a-SnO2, reaction Sn-O + NH3 → Sn-NH2 + H-O of one molecule with one Sn-O bond, at one 2.06 Å bond picked as typical, with the attacked Sn bonded to 5 O, and the leaving O to 3 Sn at angles of 119° and 131° to the bond, with the molecule beside it, before it reacts by r2SCAN+rVV10 (remark: a learned potential made the glass; other bonds change too) -> q_Bader(attacked Sn) 2.55 e, Bader charge q(O) of the leaving atom -1.30 e, QTAIM charge of the molecule's N atom -1.41 e, Bader charge q(H) of the transferred atom 0.46 e